First-principles data

Q: What does RPBE//rev-vdW-DF2 give for SiClF2 adsorbed on the Si-terminated Mo5Si3(110) surface (remark: the same calculation in rev-vdW-DF2 missed its lab check)?
A: The formation energy relative to HF(g), SiH4(g), HCl(g) and H2(g) is -3.18 eV.